rev-vdW-DF2//r2SCAN+rVV10 gives the reaction H2O(g) → OH* + H* (dissociative adsorption; OH goes to the In atom and H to the P atom) at two bonded surface atoms (bare In and bare P) on bare InP(111)A(2×2) slab (1.80 nm² cell) (remark: not checked against measurements) an adsorption energy prior to reaction, negative for binding of -0.42 eV and an overall reaction energy, from the separated reactants to the product of -0.16 eV. LAK on r2SCAN geometries predicts that wurtzite CdS (P63mc) with I on 6.25% of the S sites (1.2×10²¹ cm⁻³) (periodic array of neutral dopants, at the undoped r2SCAN+rVV10 lattice, no spin-orbit coupling) (remark: the same calculation in HSE06 missed its lab check) has a Fermi energy EF above the valence-band maximum (VBM) of 3.242 eV, an increase in the optical gap ΔEg,opt of 1.475 eV, an optical m* for n-type carriers of 0.522 m0 and a bare plasma frequency ωp of 1.82 eV.